Computed values

Task: estimate the harmonic transition-state theory on rev-vdW-DF2 result for the reaction Ru(EtCp)2* → Ru(cyclo[C(CHCH3)CHCHCHCH])(EtCp)* + H* on Ru(0001) precovered with 0.6 (EtCp) per nm² (1.59 nm² cell) (remark: this method missed its lab check on clean surfaces' barriers; any barrier to entering the layer is left out; may be too fast, as any rise to the separated fragments isn't counted).
Answer: base-10 logarithm of the reaction probability per incident gas molecule at 300 °C, if not blocked by the layer 0.0

Q: What does harmonic transition-state theory on optB88-vdW//rev-vdW-DF2 give for MoOCl₄(ads) → MoCl₄(ads) + O(ads) on Mo(110) at a NH precoverage of 5.3 nm⁻² (1.12 nm² cell) (remark: the same calculation in rev-vdW-DF2 missed its lab check on clean surfaces' barriers; the layer rearranges into a higher form than its reference, and a lower one may exist; may be too fast, as any rise to the separated fragments isn't counted)?
A: The base-10 logarithm of the reaction probability per incident gas molecule at 300 °C, if not blocked by the layer is 0.0.

Task: estimate the harmonic transition-state theory on rev-vdW-DF2 result for the dissociation of adsorbed SiH₄ to adsorbed SiH₃ and H on Rh(111) with 1.3 preadsorbed acetylacetonate ligands per nm² (1.57 nm² cell, acac: acetylacetonate) (remark: this method missed its lab check on clean surfaces' barriers; the path may rise further; only an estimate, as no saddle converged; further bonds break past the saddle).
Answer: base-10 logarithm of the reaction probability per incident gas molecule at 300 °C, if not blocked by the layer -0.8